Computed values

polar orthorhombic (Pca21) HfO2, clamped to the polar phase's (111) plane at -2% biaxial strain, in its own lowest orientation / HSE06 on r²SCAN+rVV10 geometries (remark: not checked against measurements) / calculated electronic band gap 6.15 eV
5-layer stack of BN in Ab Ca Ac Ca Ac stacking, sites labeled bottom to top, uppercase for anions and lowercase for cations / r²SCAN+rVV10 (remark: not checked against measurements) / calculated electronic band gap 4.87 eV
wurtzite AlN containing 16.7 at.% lanthanum relative to total cations, (0001) film, εxx = εyy = -3%, single SQS cell (Al40La8N48), lowest unconstrained switching pathway found, 48 f.u. switched / HSE06 on r²SCAN+rVV10 geometries / calculated electronic band gap (at the transition state) 3.50 eV
non-polar orthorhombic (Pbcn) HfO2 with Al on 6.25% of the cation sites and compensating vacancies on 1.56% of the O sites, with the dopants filling adjacent cation planes in turn, normal to the polar phase's c axis, Hf30Al2O63 supercell, zero stress / PBEsol (remark: not checked against measurements) / calculated electronic band gap (counting any defect levels) 4.17 eV
tetragonal (P42/nmc) HfO2 with Ce on 12.5% of the cation sites, stress-free, one quasi-random Hf28Ce4O64 cell / HSE06 (remark: not checked against measurements; the tetragonal cell is distorted, and is tetragonal only on average) / calculated electronic band gap (counting any defect levels) 3.94 eV
polar Pca2₁ phase of Hf0.5Zr0.5O2 with 9.38 cat.% Cd and compensating vacancies on 4.69% of O sites, fully relaxed, single Zr15Hf14Cd3O61 SQS / HSE06 (remark: not checked against measurements; the polar phase is strongly distorted; a more distorted form of the stress-free polar phase is lower) / calculated electronic band gap (counting any defect levels) 4.92 eV
P42/nmc tetragonal Hf0.5Zr0.5O2, Gd on 6.25% of cation sites, compensating O vacancies on 1.56% of O sites, epitaxially strained to the (111) plane of the polar phase at -2% biaxial strain, in its own lowest-energy orientation, single Hf15Zr15Gd2O63 SQS / LDA (remark: not checked against measurements; the tetragonal cell is distorted, and is tetragonal only on average; 4f levels left out) / calculated electronic band gap (counting any defect levels) 4.05 eV
polar orthorhombic ZrO2 with Sn substituting for 6.25% of the cations, unstressed, a single quasi-random Zr30Sn2O64 supercell, uniform P reversal in which polar and spacer layers trade places / HSE06 on r²SCAN+rVV10 geometries (remark: another path to the same state is lower) / calculated electronic band gap (at the transition state) 5.78 eV
wurtzite AlN with Lu on 8.33% of the cation sites, (0001) film at -2% biaxial strain, one quasi-random Al44Lu4N48 cell, lowest unconstrained path found for polarization reversal in 48 formula units / HSE06 on r²SCAN+rVV10 geometries / calculated electronic band gap (at the transition state) 4.85 eV
SrTiO3 (perovskite, 4 f.u. cell, 3 Ba in place of Sr), lowest arrangement found, (110) film at 0% biaxial strain, space group Pm / r²SCAN+rVV10 (remark: not checked against measurements; for one orientation of the dopants) / calculated electronic band gap 2.64 eV
P42/nmc tetragonal Hf0.5Zr0.5O2, Ca on 3.12% of cation sites, compensating O vacancies on 1.56% of O sites, epitaxially strained to the (001) plane of the polar phase at 0% biaxial strain, in its own lowest-energy orientation, single Zr16Hf15CaO63 SQS / HSE06 on r²SCAN+rVV10 geometries (remark: not checked against measurements) / calculated electronic band gap (counting any defect levels) 5.58 eV
Hf0.5Zr0.5O2 with the monoclinic P21/c structure, Cr acceptors on 6.25% of the cation sublattice, O-site vacancies (1.56%) providing charge compensation, fully relaxed, single Hf15Zr15Cr2O63 SQS / LDA (remark: not checked against measurements) / calculated electronic band gap (counting any defect levels) 1.00 eV
Hf0.5Zr0.5O2 with the monoclinic P21/c structure, Lu acceptors on 6.25% of the cation sublattice, O-site vacancies (1.56%) providing charge compensation, epitaxially strained to the (001) plane of the polar phase at +2% biaxial strain, in its own lowest-energy orientation, single Hf15Zr15Lu2O63 SQS / HSE06 on r²SCAN+rVV10 geometries (remark: not checked against measurements) / calculated electronic band gap (counting any defect levels) 4.94 eV
polar Pca2₁ phase of ZrO2 with 6.25 cat.% Lu and compensating vacancies on 1.56% of O sites, (001) thin film under +2% biaxial strain, one quasirandom Zr30Lu2O63 supercell / HSE06 on r²SCAN+rVV10 geometries (remark: not checked against measurements) / calculated electronic band gap (counting any defect levels) 4.84 eV
(Ca, Mo) co-doped monoclinic HfO2 (P21/c) with 6.25% Ca and 6.25% Mo on the cation sites, fully relaxed, single Hf28Ca2Mo2O64 SQS / LDA (remark: not checked against measurements) / calculated electronic band gap (counting any defect levels) 1.78 eV
polar orthorhombic (Pca21) Hf0.5Zr0.5O2 with Y on 6.25% of the cation sites and compensating vacancies on 1.56% of the O sites, (111) film at -3% biaxial strain, one quasi-random Hf15Zr15Y2O63 cell / LDA (remark: not checked against measurements) / calculated electronic band gap (counting any defect levels) 3.32 eV